Simulation summary

Within PET-OMAD-S (machine-learned potential), an As atom occupying a Se lattice site in ordered PbSe0.5S0.5 (P4/mmm) ((001)-oriented, in-plane biaxial strain of +0.75%, 1 of 8 sites doped) is found to have a substitution energy of 1.26 eV.
Within DFT (LDA), AsCaMg2Sb (P3m1) is found to have a calculated width of the largest electronic gap close to EF of 0.914 eV and a calculated energy gap between occupied and unoccupied states of 0.914 eV.
Zr2CoGe (P21/m) was studied in r2SCAN+rVV10, where its E_f equals -0.61 eV atom⁻¹.
Within MVS, Mg3Pd2Pt (P4/mmm) is found to have a near-Fermi-level density of states (DOS, window half-width ≈ 0.4 eV) of 0.263 states/eV per atom.
Within DFT-PBEsol, Ag3As2Cs3 (R-3m) is found to have a calculated E_gap of 1.36 eV.
A neutral Zn vacancy (4-fold site) in Ga4PtSr2Zn3 (P-4m2) (30 atoms per supercell, pure elements as reference) was studied in r2SCAN+SOC (remark: doubtful: it includes the strain energy of another functional's geometry), where its E_form equals 0.66 eV.
A neutral Sc vacancy (13-fold site) in Sc9Al3N2 (P-3m1) (28-atom cell) was studied in r2SCAN+rVV10, where its near-Fermi-level density of states (DOS, window half-width ≈ 0.4 eV) equals 0.674 states/eV per atom.
Within DFT (LDA), a Hf atom occupying an Al lattice site in gahnite (Al2O4Zn) (sublattice concentration 1/16) (remark: doubtful: it includes the strain energy of another functional's geometry) is found to have a substitution energy of 2.42 eV.
Within r2SCAN+rVV10, W2Ir9Ni (P4/mmm) is found to have a near-Fermi-level density of states (DOS, window half-width ≈ 0.4 eV) of 0.686 states/eV per atom.
Within DFT (r2SCAN), neutral antisite Sr on the In sublattice (14-fold site) in In5Sr (P6/mmm) (strontium-rich, 36 atoms/cell) (remark: doubtful) is found to have an E_form of -1.65 eV.
Al3As3InSb (Cm) was studied in PET-MAD-S 1.6+D3(BJ) (machine-learned potential), where its softest optical mode frequency at q = 0 (negative if unstable) equals 46.36 cm^-1.
Within r2SCAN+rVV10, a Se atom occupying a S lattice site (next to 3 Bi) in Bi2Ge2S2Te3 (R3m) (sublattice concentration 1/8) is found to have a lattice parameter a of 4.130 Å, a c-axis lattice parameter of 52.02 Å, an average distance from the dopant site to its 3 nearest neighbors of 2.835 Å and a relative variation of the volume per atom of 0.627 %.